Calculated properties

| Formula | Space group | System | Method | Remark | Result |
|---|---|---|---|---|---|
| Cl_i in amorphous InGaZnO₄ with a low mass density of 5.24 g/cm³ | - | site where it sits as a chloride ion in charge state -1, Cl bonded to two Zn atoms at 2.31 and 2.53 Å, E_F at the CBM, relative to ½Cl₂ | r2SCAN | a learned potential made the glass; not checked against measurements; one site in one model | formation energy in charge state -1 -1.87 eV |
| oxygen interstitial defect in a-In-Zn-O, In/Zn = 2/1 | - | at a site where it rests at charge 0 as a peroxide ion, with O bonded to In at 2.07 Å, In at 2.37 Å, and O bonded to Zn at 2.02 Å, In at 2.26 Å, In at 2.28 Å, Fermi level at the conduction band minimum, against ½O2 | HSE06 | a learned potential made the glass; not checked against measurements, and a related check on crystals missed; a single hole may be bound too weakly; one site in one model; includes a lasting rearrangement of the glass | formation energy in charge state -1 0.65 eV |
| CH2CHCHC adsorbed on Ru/Si-terminated CsCl-type RuSi(110) | - | - | r2SCAN+rVV10//rev-vdW-DF2 | the same calculation in rev-vdW-DF2 missed its lab check | ΔE_f [CH₄(g)/H₂(g) reference] 4.95 eV |
| a-SiO₂/a-InGaZnO₄ interface with a nearby oxygen vacancy | - | site with 1 Ga, 1 In and 1 Zn neighbors in amorphous InGaZnO₄, 3.1 Å away from interface 2, electron chemical potential at the a-InGaZnO₄ VBM, with respect to O₂ molecules | HSE06 | one site in one model; not converged with the cell's size; a lower structure may be missing; not checked against measurements | defect formation energy in charge state +2 -1.26 eV |
| SiI2OC(CH3)(CHC(CH3)(O)) adsorbed on Si-terminated MnP-type RhSi(011) (axes b < a < c) | - | - | rev-vdW-DF2 | this method missed its lab check | formation energy relative to CH₄(g), H₂O(g), SiH₄(g), HI(g) and H₂(g) 0.07 eV |
| CH3CHCHN(CH2)CH2 adsorbed on Si-terminated NiSi2(111) | - | - | rev-vdW-DF2 | this method missed its lab check | ΔE_f (vs. CH₄(g), NH₃(g), H₂(g)) 4.04 eV |
| Ir(cyclo[C(CH2)CHCHCHCH]) adsorbed on Ir(211) | - | - | r2SCAN+rVV10//rev-vdW-DF2 | the same calculation in rev-vdW-DF2 missed its lab check | formation energy referenced to solid Ir and gas-phase CH₄ and H₂ 4.31 eV |
| CH₃NCH surface species on NiSi(010) with Ni and Si in the outermost layer (axis lengths b < a < c) | - | - | r2SCAN+rVV10//rev-vdW-DF2 | the same calculation in rev-vdW-DF2 missed its lab check | ΔE_f (vs. CH₄(g), NH₃(g), H₂(g)) 1.48 eV |
| CHCCHC adsorbed on Rh(111) | - | - | rev-vdW-DF2 | this method missed its lab check | ΔE_f [CH₄(g)/H₂(g) reference] 4.37 eV |
| Mo1 N1 | Pnma | point defect V_Mo (q = 0) | r2SCAN | not checked against measurements; the perfect host can distort, which makes this less sure | formation energy relative to bulk Mo 1.04 eV |
| substitutional N at the O site in a-InGaZnO with In:Ga:Zn = 3:1:2 | - | at an O site originally bonded to Zn at 1.94 Å, Ga at 1.95 Å, Zn at 2.06 Å, In at 2.24 Å, Fermi level at the conduction band minimum, against ½N2 and ½O2 | HSE06 | a learned potential made the glass; not checked against measurements, and a related check on crystals missed; a single hole may be bound too weakly; one site in one model; may include the glass's own relaxation | formation energy in charge state 0 4.69 eV |
| CHCHCHC on O-precovered Ru(0001) (11.8 O/nm²) | - | supercell area of 1.02 nm² | optB88-vdW//rev-vdW-DF2 | the same calculation in rev-vdW-DF2 missed its lab check on clean surfaces | ΔE_f [CH₄(g)/H₂(g) reference] 5.56 eV; ΔΔE_ads vs. clean surface (positive = weaker binding) 2.35 eV |
| SiOH surface species on a Mo₅Si₃(110) slab with silicon termination | - | - | r2SCAN+rVV10//rev-vdW-DF2 | the same calculation in rev-vdW-DF2 missed its lab check | ΔE_f (vs. H₂O(g), SiH₄(g), H₂(g)) -1.40 eV |
| CCCC(ads) on CoSi(100) with Co/Si termination | - | - | rev-vdW-DF2 | this method missed its lab check | ΔE_f [CH₄(g)/H₂(g) reference] 8.05 eV |
| CCHCHCO adsorbed on W(110) | - | - | r2SCAN+rVV10//rev-vdW-DF2 | the same calculation in rev-vdW-DF2 missed its lab check | ΔE_f (vs. CH₄(g), H₂O(g), H₂(g)) 2.56 eV |
| an O vacancy near the interface of SiO2 on Si(001) (model 3) | - | 5.6 Å into the amorphous SiO2 from interface 1, at a site bonded to 2 Si, Fermi level at the VBM of Si, against O2 molecules | r2SCAN | one site in one model; not converged with the cell's size; not checked against measurements | defect formation energy in charge state +1 7.93 eV |
| Ti(N(CH3)2)Cl2 adsorbed on Al-terminated γ-TiAl(110) | - | - | rev-vdW-DF2 | this method missed its lab check | ΔE_f (vs. Ti(s), CH₄(g), NH₃(g), HCl(g), H₂(g)) -3.17 eV |
| fluorine substituting for oxygen in amorphous gallium zinc oxide with Ga:Zn = 1:5 | - | O site originally coordinated by Ga (1.81 Å) and two Zn (1.86, 1.92 Å), E_F at the CBM, referenced to ½F₂ and ½O₂ | r2SCAN | a learned potential made the glass; not checked against measurements; one site in one model; in a larger cell the conduction band may take its electrons; the ion has left its site, so it's more like an interstitial near a neutral vacancy | formation energy in charge state -1 0.04 eV |
| O interstitial in amorphous In-Ga-Zn-O (In:Ga:Zn = 1:3:6) | - | peroxide configuration when the defect charge is 0, one O coordinated to Zn at 1.96 and 1.98 Å, the other to Zn at 2.01 and 2.07 Å, Fermi energy at the conduction band edge, relative to ½O₂ | DD-PBE0 | a learned potential made the glass; not checked against measurements, and a related check on crystals missed; a single hole may be bound too weakly; one site in one model | formation energy in charge state -1 -0.46 eV |
| CHOH surface species on a NbSi₂(101̄2) slab with silicon termination | - | - | optB88-vdW//rev-vdW-DF2 | the same calculation in rev-vdW-DF2 missed its lab check; the surface itself rearranges | ΔE_f (vs. CH₄(g), H₂O(g), H₂(g)) 1.33 eV |
| Ru(CO)₃ surface species on a RuAl(100) slab with aluminum termination | - | - | r2SCAN+rVV10//rev-vdW-DF2 | the same calculation in rev-vdW-DF2 missed its lab check | ΔE_f [Ru(s), CH₄(g), H₂O(g), H₂(g) reference] 4.14 eV |
| nitrogen vacancy near the interface of silicon (001) with Si₄O₅N₂ | - | 1.9 Å into a-Si₄O₅N₂ from interface 2, 3 Si neighbors (E_F = E_VBM of Si, μ set by N₂ molecules) | r2SCAN | one site in one model; a lower state of another sort isn't counted; not checked against measurements | defect formation energy in charge state 0 4.81 eV |
| CH3CHCH adsorbed on Si-terminated hexagonal MoSi2(10-11) | - | - | RPBE//rev-vdW-DF2 | the same calculation in rev-vdW-DF2 missed its lab check | ΔE_f [CH₄(g)/H₂(g) reference] 3.04 eV |
| O interstitial in amorphous In-Ga-Zn-O (In:Ga:Zn = 2:3:1) | - | peroxide configuration when the defect charge is 0, one O coordinated to In at 2.11 and 2.17 Å, the other to In at 2.12 and 2.12 Å, Fermi energy at the conduction band edge, relative to ½O₂ | r2SCAN | a learned potential made the glass; not checked against measurements, and a related check on crystals missed; one site in one model | formation energy in charge state 0 1.04 eV; formation energy in charge state -2 -1.25 eV |